DFT results

## Mg₈Au₂Ge in Immm
r2SCAN results
density of states at the Fermi level: 0.29 per eV per atom

## Zr₃Ir₆Si₅ in Pmmn
r2SCAN results
partial DOS of Zr 4d states at E_F per eV and Zr atom: 0.74
partial DOS of Ir 5d states at E_F per eV and Ir atom: 0.35
partial DOS of Si 3p states at E_F per eV and Si atom: 0.20

## Hg₂GePo₄ in I-4
r2SCAN+rVV10 results
calculated bandgap energy: 0.00 eV

## SrNiSi in P21/c
r2SCAN results
reflectivity (450 nm): 43 %
reflectivity (550 nm): 48 %
reflectivity (633 nm): 47 %
reflectivity (650 nm): 48 %

## NaGdGeO4 in Pnma
r2SCAN results
Bader partial charge averaged over Na sites: 0.88 e
Bader partial charge averaged over Gd sites: 2.22 e
Bader partial charge averaged over Ge sites: 2.41 e
Bader partial charge averaged over O sites: -1.38 e

## V₂WOs in Fm-3m
r2SCAN results
reflectivity (450 nm): 58 %
reflectivity (550 nm): 59 %
reflectivity (633 nm): 57 %
reflectivity (650 nm): 57 %

## YPdIn in Pnma
r2SCAN results
plasma frequency: 3.51 eV
Fermi-surface rms average of v_F: 4.61 ×10⁵ m/s
resistivity–mean free path product (ρλ): 19.9 ×10⁻¹⁶ Ω m²
lowest Drude plasma frequency: 2.80 eV
largest principal plasma frequency: 3.82 eV
resistivity–mean free path product along the best axis: 16.5 ×10⁻¹⁶ Ω m²

## LaY₄Al₅ in P4/mmm
r2SCAN results
ε″ (interband, 0.5 eV): 22
ε″ (interband, 0.75 eV): 16
ε″ (interband, 1 eV): 22
ε″ (interband, 1.25 eV): 34
ε″ (interband, 1.5 eV): 39
ε″ (interband, 2 eV): 31